formula, space group, system, method, remark, result
gaseous Ir(PMe3), -, name: (trimethylphosphine)iridium, G0W0@ωB97X-D3(BJ)//ωB97X-D3(BJ), not checked against measurements, "ionization energy of occupied level 7, counted from the highest, degenerate levels grouped 12.1 eV; ionization energy of occupied level 8, counted from the highest, degenerate levels grouped 13.8 eV; ionization energy of occupied level 9, counted from the highest, degenerate levels grouped 14.3 eV; ionization energy of occupied level 10, counted from the highest, degenerate levels grouped 15.0 eV; ionization energy of occupied level 11, counted from the highest, degenerate levels grouped 15.5 eV; ionization energy of occupied level 12, counted from the highest, degenerate levels grouped 18.1 eV"
the reaction SiCl2SiCl3* → SiCl3* + SiCl2* on Si-terminated HfSi(210) (axes b < c < a), -, -, r²SCAN+rVV10//rev-vdW-DF2, the same calculation in rev-vdW-DF2 missed its lab check; the saddle is mainly another motion than the bond's breaking; further bonds break past the saddle, activation energy from the adsorbed reactant 1.13 eV
gaseous AsH(iPr), -, name: hydrido(isopropyl)arsenic, binary-encounter-Bethe (BEB) theory on G0W0 levels//ωB97X-D3(BJ), not checked against measurements, total electron impact ionisation cross-section at 70 eV 13.6 Å²; total electron impact ionisation cross-section at 100 eV 12.9 Å²; total electron impact ionisation cross-section at 200 eV 9.82 Å²; total electron impact ionisation cross-section at 500 eV 5.58 Å²; total electron impact ionisation cross-section at 1000 eV 3.34 Å²
amorphous InGaZnO4 (cooled at 270 K/ps), -, "O atom (neighbours Zn at 1.94 Å (which has 4 O), Zn at 2.05 Å (4 O), In at 2.07 Å (5 O), Zn at 2.13 Å (4 O); 1.94 Å from the defect) at an O vacancy (charge +2; the missing O was bonded to 1 In, 1 Ga and 1 Zn; nearest metals Zn at 1.9 Å, In at 2.2 Å, Zn at 2.5 Å, Ga at 3.1 Å and Zn at 3.4 Å), 1 eV broadening, energy scale calibrated to ZnO's measured peak", LAK with a full core hole on r²SCAN geometries, not checked against measurements; a learned potential made the glass; includes a lasting rearrangement of the glass, "σ_peak (O K-edge absorption, 1st of 4 peaks) 1.10 Mb; O K-edge XAS peak cross-section (peak 2 of 4) 0.55 Mb; O K-edge NEXAFS cross section at the 3rd of 4 maxima 0.55 Mb; oxygen K-edge X-ray absorption cross section at peak 4 of 4 0.45 Mb"
amorphous In-Ga-Zn oxide (In:Ga:Zn = 3:1:1), -, "mean spectrum of 8 random O atoms, defect-free, quenched sample 6, 1 eV broadening, energy scale calibrated to ZnO's measured peak", r²SCAN with a full core hole, not checked against measurements; a learned potential made the glass, "σ_peak (O K-edge absorption, 1st of 2 peaks) 1.10 Mb; O K-edge XAS peak cross-section (peak 2 of 2) 0.81 Mb"
Ge(110) surface with all other sites capped by H, -, "those unreacted Ge-H bonds that were held in place (9 per cell) around the step GeH3* → GeH* + H2(g) (at two bonded surface atoms (Ge-GeH3 and Ge-H)), cell area 1.4 nm²", finite-field PBEsol, not checked against measurements; the product may have lower forms; each bond is taken as a local mode, "sum of the infrared intensities of their stretching vibrations after the step, for light polarized along the surface normal 96 km/mol"
4H-carborundum, -, "Cu substitutional on Si, 4H, Si(h) site, q = -2, S = 1/2", r2SCAN meta-GGA, "rough, as its electronic state depends on the k-points", off-center displacement of Cu 0.02 angstrom
the gas-phase ligand exchange ReF6 + TiCl4 → ReClF5 + TiCl3F, -, -, ωB97M-V//ωB97X-D3(BJ), not checked against measurements; strong spin-orbit coupling is left out, "ΔH≠ at T = 298 K, doublet spin surface, step 1 of 2, relative to separated reactants 55.3 kJ/mol"
amorphous sp²-bonded BN, -, "reaction B-N + HCl → B-Cl + H-N of one molecule with one B-N bond, lowest found in a search over such bonds", rev-vdW-DF2 on r²SCAN+rVV10 geometries, the same calculation in r2SCAN+rVV10 missed its lab check on reaction energies; the glass is a bond-switching model, E(product) − E(empty glass) − E(free molecule) -2.36 eV
zincite (zinc monoxide), -, "complex of a Mg substitutional on Zn and a Sn substitutional on Zn, charge +1, spin 1/2, about Cs symmetry, nucleus: Mg with 4 O at 1.94 to 2.02 Å, part of the defect, 3.3 Å from the atom with the most spin", DD-PBE0 on HSE06 geometries, probably depends on the cell's size; the isotropic part lacks core polarization, A_iso(²⁵Mg) -2.92 MHz; anisotropic ²⁵Mg hyperfine coupling constant b (A∥ = a + 2b) -0.09 MHz
the aqueous cleavage of the Si-H bond of SiH2(OH)-H by F⁻, -, "3 further explicit waters, etchant at 1 mol/L, associative path", LC-ωPBE-D3(BJ)/SMD//B3LYP-D4, this method missed its lab check, "G_rel of the reactant complex (RC) at 25 °C, with the infinitely separated reactants set to zero 22.2 kJ/mol; G(TS1) − G(separated reactants) for Si–F formation at 25 °C 49.8 kJ/mol; free-energy difference at 25 °C (first intermediate, an adduct, minus separated reactants) 36.1 kJ/mol; G(INT2) − G(separated reactants) at 25 °C (bond broken, new group on the center) 90.3 kJ/mol; Gibbs energy ΔG of transition state 3 (hydrogen transfer step) with respect to infinitely separated reactants at 25 °C 98.1 kJ/mol; ΔG of the product complex vs. separated reactants (25 °C) -36.6 kJ/mol"
zinc-blende gallium monophosphide, No. 216, "complex of a N substitutional on P and a Si substitutional on Ga, charge 0, spin 1/2, about Cs symmetry, nucleus: Ga with 4 P at 2.35 to 2.41 Å, 4.07 Å from the atom with the most spin, mean of 2 alike", HSE06 hybrid DFT, probably depends on the cell's size; the isotropic part lacks core polarization, ⁶⁹Ga A-tensor eigenvalue of least magnitude 182 MHz; intermediate-magnitude principal value of the ⁶⁹Ga hyperfine tensor 184 MHz; largest-magnitude principal value of the ⁶⁹Ga hyperfine tensor 197 MHz
adsorbed CH3CCHCCH2 on Al-terminated NiAl(100), -, -, r²SCAN+rVV10//rev-vdW-DF2, the same calculation in rev-vdW-DF2 missed its lab check, "formation energy (reference species: CH4(g), H2(g)) 4.34 eV"
hydroxylated monoclinic HfO2(001) (bridging OH density 7.6 nm⁻²), -, "band of the bend of OH bonded to two Hf (the 3rd highest in wavenumber of 5 such; 3 modes per cell) at the reacting site before the step O-H* + HfCl4 → O-HfCl3* + HCl, cell area 1.1 nm²", r²SCAN+rVV10, "such values missed their lab check in r2SCAN+rVV10; less sure, as it couples to atoms that were held", lowest harmonic frequency in the band 622 cm^-1; highest harmonic frequency in the band 643 cm^-1; harmonic frequency (E ⊥ surface) 634 cm^-1; harmonic frequency for in-plane polarization 629 cm^-1
amorphous gallium zinc oxide with an atomic Ga:Zn ratio of 2:1, -, "O atom (bonded to 2 Ga and 2 Zn; 3.64 Å from the defect) at interstitial H (charge -1; as H on metal; nearest metals Ga at 1.6 Å, Zn at 2.1 Å, Zn at 2.8 Å, Ga at 2.9 Å and Zn at 3.5 Å)", r2SCAN meta-GGA, "not checked against measurements; a learned potential made the glass; usually not the lowest form at this charge; includes a lasting rearrangement of the glass; without the cell's charged background, about 0.2 eV higher per unit of positive charge; with the core hole its sign may differ", "O 1s BE shift (initial state only) vs. mean O BE of the defect-free film 0.14 eV; ΔEB(O 1s, initial state) with respect to the same site in the defect-free cell -0.20 eV"
bare iridium (111) substrate, -, "loss peak (mostly the symmetric C-H stretch of CH3 bonded to Al) in the infrared difference spectrum (after less before, reacting groups only, field normal to the surface, 20 cm-1 line width) of the step Cl* + AlMe2* → AlMe2Cl (earlier: AlMe2Cl monomer dissociates at its bond to Cl), cell area 1.0 nm²", r²SCAN+rVV10, not checked against measurements; the product may have lower forms, "decrease in IR intensity per cell (single-line equivalent, matched by peak height) 3.6 km/mol"
rutile GeO2, P42/mnm, Be on Ge's site, DD-RSH-CAM, the host's gap may be too wide, transition level ε(0/2−) measured from the VBM 2.27 eV; transition level ε(0/2−) measured down from the CBM 2.93 eV
zinc-blende cadmium(II) telluride, No. 216, "Ti substitutional on Cd, chemical potentials referenced to the elemental phases", r²SCAN+rVV10 with HSE06 band edges, not checked against measurements, ΔHf (EF = E_VBM + Eg/2) 0.13 eV; q minimizing the formation energy E_f(q) at EF = Eg/2 above the VBM 1 e
F-covered AlN(0001) (3 F per 4 topmost Al), -, "surface Al atom (bonded to F and 2 N, and to F of the adsorbate; 1.8 Å below the adsorbate-free surface's top heavy atom) beside reacted CF2 (split into C (on Al and N) and 2 × F (on Al)), adsorbate coverage of 1.00 per nm²", HSE06 ΔSCF on r²SCAN+rVV10 geometries, "its lab check passed, but had no case like this; the slab has an unscreened polarization field; the slab's own field lowers the top's lines by roughly 0.55 eV against the substrate's; its calibration, in a metal, may not carry over; other products may be lower", "Al 2p3/2 core-level binding energy (CLBE, from the surface's pre-adsorption vacuum level, aligned to one measured peak) 80.85 eV"
NiCl2(10-14) + 1 NiCl2 unit, -, "reaction Ni* + 2 Cl* + 2 H(Me2amd)(g) → Ni(Me2amd)2(g) + 2 HCl(g) (Me2amd = N,N'-dimethylacetamidinate) at the added Ni atom (originally bonded to 4 Cl), 1.44 nm² surface cell", r²SCAN+rVV10, this method missed its lab check on which materials etch, "overall reaction energy, normalised to the number of atoms removed 1.79 eV"
reactant complex (RC) of the protolysis Ta(OH)3Cl2(g) + H2O(g) → Ta(OH)4Cl(g) + HCl(g), -, spin singlet, r²SCAN-D4//ωB97X-D3(BJ), not checked against measurements, relative enthalpy at 298 K (vs. separated reactants) -63.0 kJ/mol
diffusion of the pair of substitutional Al and a vacancy on Si sites along the Σ11 (113)[1-10] symmetric tilt grain boundary in fluorite CoSi2, -, -, DFT (PBEsol), not checked against measurements, E_segr vs the same defect in bulk CoSi2 (<0 = bound) -2.42 eV
amorphous Ga-Zn oxide (Ga:Zn = 1:1), -, "O atom (bonded to 2 Ga and 1 Zn; 3.16 Å from the defect) at an O vacancy with one H 2.2 Å away (charge -1; as H on metal; the missing O was bonded to 1 Ga and 3 Zn; the metals nearest to the vacant site are Zn at 1.5 Å, Zn at 1.9 Å, Zn at 2.1 Å, Ga at 2.3 Å and Ga at 3.4 Å)", HSE06 on r²SCAN geometries, such values missed their lab check; a learned potential made the glass; the structure isn't a minimum in HSE06; metals trap two of the electrons, electric quadrupole coupling constant C_Q of the O-17 nucleus -5.59 MHz
amorphous indium gallium oxide with an atomic In:Ga ratio of 3:1, -, "O atom (bonded to 1 In and 2 Ga; 3.63 Å from the defect) at interstitial H (charge -1; as a hydroxyl; nearest metals Ga at 2.3 Å, Ga at 2.4 Å, In at 2.8 Å, In at 3.0 Å and In at 3.1 Å)", r2SCAN meta-GGA, "not checked against measurements; a learned potential made the glass; it may ionize in a larger cell; metals trap two of the electrons, and in HSE06 such forms are almost never as stable as charge +1; without the cell's charged background, about 0.2 eV higher per unit of positive charge; with the core hole its sign may differ", "O 1s BE shift (initial state only) vs. mean O BE of the defect-free film 0.47 eV; ΔEB(O 1s, initial state) with respect to the same site in the defect-free cell 0.02 eV"